Simulation summary

| formula | space group | method | calculated E_gap [eV] |
|---|---|---|---|
| TiTaMnIr | F-43m | GW (G0W0@PBE) | 0.00 |